First-principles data

## α-cristobalite SiO2(101) surface with 4.9 single silanol groups per nm², band of the Si-O stretch of OH bonded to Si (mixed with the torsion of OH bonded to Si; 2 modes per cell) at the reacting site after the step O-H* + Hf(NEtMe)4 → O-Hf(NEtMe)3* + HNEtMe, 1.6 nm² cell
r²SCAN+rVV10 results
remark: such values missed their lab check in r2SCAN+rVV10; the product may have lower forms
ν̃_harm of the band's lowest-wavenumber component: 975 1/cm
highest harmonic frequency in the band: 980 1/cm